At the MACE-MPA-0 (machine-learned potential) level, LaCuS₂ in P3m1, no. 156 (applied [0001]–[11̄00] shear of +2.25%) shows a lowest zone-center optical phonon frequency (negative if imaginary) of 54.29 1/cm.

According to PBEsol, NiIn₂ in Fm3̄m, no. 225 ((001)-plane biaxial strain: -1%) (remark: without LO-TO splitting) has a highest-frequency Γ mode without LO–TO splitting of 189 1/cm.

At the PET-OMAD-S (machine-learned potential) level, AlHfZn₄ in P6/mmm, no. 191 (remark: without LO-TO splitting) shows a highest-frequency Γ mode without LO–TO splitting of 288 1/cm.

At the PBEsol level, Zn₄SSe₃ in P3m1, no. 156 shows a lowest zone-center optical phonon frequency (negative if imaginary) of 43.07 1/cm, a one-third of the trace of the high-frequency dielectric tensor of 6.941 and a n∞ (orientational average) of 2.635.

According to HSE06, Ta₅Cu in Cmmm, no. 65 has a density of states within about 0.2 eV of the Fermi energy of 0.496 states/eV per atom, a Hill shear modulus of 66.05 GPa, a VRH Young's modulus of 178.3 GPa, a ν_VRH of 0.350, a polycrystalline longitudinal sound velocity of 4.282 km/s and a transverse wave speed cT in a polycrystalline solid of 2.058 km/s.

According to SevenNet-0 (machine-learned potential), WRu₂Ni in I4/mmm, no. 139 has an E_form of -0.1 eV/atom.

At the r2SCAN level, Cu₅Ge in Cmmm, no. 65 shows a lowest zone-center optical phonon frequency (negative if imaginary) of 130.7 1/cm.

According to HSE06+D3(BJ), Y₂In₂Se₅S in Cm, no. 8 has a cell volume per atom of 27 Å³ per atom.